According to r²SCAN, CrIrO4 (Cmmm) has a shear modulus of 114 GPa and a Young's modulus of 299 GPa.
According to r²SCAN, Mn3FeAl4 (P4/mmm) has a density of 5.01 g/cm³, an energy above competing phases of 14 meV/atom, a cohesive energy of 3.88 eV/atom and a states at Fermi level of 0.49 per eV per atom.
At the r²SCAN+rVV10 level, La3SbN2 (Pmmn) shows a volume of 24 Å³/atom.
According to r²SCAN, calcium nitride fluoride (R-3m) has a density of 3.07 g/cm³, an energy above competing phases of -70 meV/atom and a cohesive energy of 4.72 eV/atom.
According to PBEsol+DMFT at 600 K, spinel nickel orthogermanate has a share of one kind of magnetic ion in the states at the poorer edge of the gap by DMFT of 0.00 %.
At the r²SCAN level, Fe3NiSi (R3m) shows a largest atomic moment of 2.94 μB, a magnetisation of 1.66 T, a size of the spin polarisation at Fermi level of 1 % and a lead of parallel spins over the best other order of 26 meV per magnetic atom.
At the r²SCAN level, Sr2ZnMoO6 (Fm-3m) (spin-unpolarized) shows a calculated least direct gap of 2.69 eV.
According to r²SCAN, ZnGaPS (Pmm2) has a shear modulus of 44 GPa and a Young's modulus of 112 GPa.
According to PBEsol+DMFT at 600 K with a fixed double counting, HfMn (Pm-3m) has a magnetic ions' share of the states at the poorer edge of the gap by DMFT, taken as 0 if there is no gap or a wide band sets it of 0.00 % and a mean lasting moment of the Mn atoms by DMFT of 1.18 μB.
According to diffusion Monte Carlo on cohesion (with LDA's fixed nodes), Al2TeSe2 (Cc) has a cohesive energy by diffusion Monte Carlo of 3.79 eV per atom.
At the r²SCAN level, A15 Nb3Pt (310) (Pm-3n) shows a surface energy of 2.6 J/m2.
At the r²SCAN+U level, TbCrO4 (I41/a) (remark: 4f moments left out; the magnetic order is undecided) shows a net magnetic moment of 0.0 μB/atom.